tetragonal sodium bismuth fluoride (NaBiF4) (I41/amd) by DFT (r2SCAN) → net magnetic moment μ 0.00 Bohr magnetons per atom
HfN-gated stack (high-k: 2.1 nm HfO2, IL: 0.5 nm SiO2) with the O plane co-doped with 2 C and 1 N and with 1 of the sites in the second plane left vacant by LDA → threshold gate voltage -0.133 V, log10 of the gate leakage J_leak -2.17 A/cm², channel sheet charge density 15.3 10¹²/cm², effective work function φ_eff 4.07 eV, work of separation 8.09 J m-2